Calculated properties

Task: estimate the PBEsol result for PdPt4Ag4 in I4/mmm.
Answer: compression modulus 195 GPa